Calculated properties

Within HSE06-D3(BJ) on r²SCAN+rVV10 geometries, a single Si atom on free-standing monolayer 1H-MoS2 with two S vacancies, one per face, as close together as possible (atom at the site where it lands) (remark: bonds of the sheet break open) is found to have a theoretical gap between the filled and empty levels at Γ (in a periodic sheet of 79 atoms) of 1.63 eV.

a lone Se atom on freestanding monolayer h-BN hosting a 21.8° tilt boundary of 5–7 rings with homonuclear B–B bonds (at the permeation transition state, relaxed defect with two inequivalent sides, one labeled upper) was studied in r²SCAN+rVV10 (remark: bonds of the sheet break open; the gap may be that of the cell's other boundary), where its theoretical gap between the filled and empty levels at Γ (in a periodic sheet of 96 atoms) equals 2.81 eV.

an isolated O2 molecule on a perfect, unsupported InSe monolayer (dissociated and chemically bound to the sheet) was studied in HSE06-D3(BJ) on r²SCAN+rVV10 geometries (remark: bonds of the sheet break open; one such state, which may not be the lowest), where its theoretical gap between the filled and empty levels at Γ (in a periodic sheet of 64 atoms) equals 2.43 eV.

Within r²SCAN+rVV10, a single chlorine atom on a pristine suspended single-layer 1H-MoS2 membrane (atom at the site where it lands) is found to have a theoretical gap between the filled and empty levels at Γ (in a periodic sheet of 81 atoms) of 0.82 eV.